Crystal  Symmetry  System  Functional  Cell volume per atom [Å^3/atom]
HfSn2SSe5  P3m1  -  rev-vdW-DF2  26
TlMg5Ag4  P4/mmm  biaxially strained by +1.5% in the (001) plane  DFT-PBEsol  19
MgIn2SiSn2  Ibam  -  DFT-PBEsol  25
Mg5PbSe4Te2  P3m1  -  PET-OMat-S (machine-learned potential)  31